Calculations on Ti<sub>3</sub>SeS<sub>2</sub> [P-6m2, #187] with GFN1-xTB (tight binding) yield a density of states within about 0.4 eV of the Fermi level of 2.717 states/eV per atom. With optB86b-vdW, we obtain for a (001) film of CrB (chromium monoboride) (thickness ≈ 9 Å, Nb substituted for the outermost Cr) a work function of 4.02 eV.